compound & space group & case & method & remark & result \\
\hline
SnMoSe3Te & P3m1 & - & HSEsol & - & N(E) within ~0.4 eV of EF 0.107 states/eV per atom \\
magnesium metagermanate ilmenite & - & - & PBEsol & - & me* 0.33 m_e \\
SrBiSe2F & P4/nmm & - & r²SCAN+D3(BJ) & - & harmonic mean of the directional hole effective masses 0.197 m_e \\
Ba-Zn-Ga compound BaZnGa & P6_3/mmc & point defect Cs_Ba, 1 in every 8 substituted & SevenNet-l3i5 (machine-learned potential) & - & substitutional energy 1.38 eV \\
KHBr2 & P63/mmc & - & HISS & - & calculated widest gap in the density of states around EF 6.019 eV; calculated E_gap (HOMO-LUMO) 6.019 eV \\
Ca2LuSbO6 & R-3 & neutral point defect V_O, simulation box of 40 atoms & HSE06 & - & calculated widest gap in the density of states around EF 3.751 eV; calculated E_gap (HOMO-LUMO) 3.751 eV \\
Cs2MnCl6 & Fm-3m & (110) surface, 10.7 Å film & r2SCAN & - & maximum atom-resolved spin moment 3.011 μ_B \\
corundum-type indium oxide & R-3c & point defect Cu_In, 25% Cu substitution & mBJ & - & M_tot per cell 2 μ_B; maximum atom-resolved spin moment 1.104 μ_B \\
BiTaO4 & P-1 & Fe substituting for Ta (site 2 of 2), 25% Fe & PBEsol & - & M_tot per cell 5 μ_B; maximum atom-resolved spin moment 3.744 μ_B \\
Sc-Ir-Ga compound Sc3IrGa5 & P-62m & (10-10) surface, 17.1 Å thick film & PBEsol & - & N(E) within ~0.2 eV of EF 0.585 states/eV per atom \\
zirconia & - & thin (110)-oriented layer, ca. 7 Å thick, outermost oxygen exchanged for selenium & mBEEF & doubtful: the gap is so narrow that the bands may be crossed or inverted & calculated direct gap Eg,dir 0.389 eV \\
Pt-Sn compound Pt5Sn2 & P4/mmm & point defect Pd_Pt (12-fold site), 1 in every 20 substituted & HSE06 & - & N(E) within ~0.4 eV of EF 0.182 states/eV per atom \\
In3Te4 & R-3m & Au substituting for In (site 2 of 2), 1 in 12 & rev-vdW-DF2 & doubtful & N(E) within ~0.4 eV of EF 0.343 states/eV per atom \\
lithium manganese fluoride LiMnF4 & P2_1/c & (001) surface, 13.1 Å thick film & r²SCAN+rVV10 & - & VBM depth below vacuum 7.10 eV \\
Sr-Mg-Ga compound SrMg6Ga2 & P4/mmm & point defect Al_Mg (site 1 of 3), 1 in every 24 substituted & PBEsol & - & substitutional energy 0.06 eV \\
Al2InGaN4 & I-4 & - & vdW-DF3-opt1 & - & volume 11.9 Å^3/atom \\
CdHg5STe5 & Cm & neutral point defect V_Hg (site 4 of 5), 36-atom supercell, referenced to the pure elements & PBEsol & - & E_form 1.46 eV \\
chromium nitride Cr8N & P4_2/mnm & - & PBEsol+DMFT & - & calculated energy band gap 0.00 eV \\
W2NCl8 & P-1 & O substituting for N, 1 in 4 & r²SCAN+rVV10 & - & substitutional energy -1.97 eV \\
Sc2HfIn3 & P4/mmm & (101) surface, 12.2 Å film & HSE12s & - & calculated energy band gap 0.00 eV \\
Y2C3N6 & P-1 & Cr substituting for Y, 1 in 6 & r2SCAN & - & M_tot per cell 3 μ_B; maximum atom-resolved spin moment 2.929 μ_B \\
YScGa & P4/nmm & (100) surface, 8.5 Å film & r²SCAN+D3(BJ)+SOC & doubtful: it includes the strain energy of another functional's geometry & surface energy γ 1.40 J/m^2 \\
Mg3Zn4Se7 & R3m & S substituting for Se (site 7 of 7), 1 in 21 & optB88-vdW & doubtful: it includes the strain energy of another functional's geometry & substitutional energy -0.55 eV \\
Hf8Al & I4/mmm & (110) surface, 13.2 Å film & r2SCAN & - & N(E) within ~0.2 eV of EF 1.509 states/eV per atom \\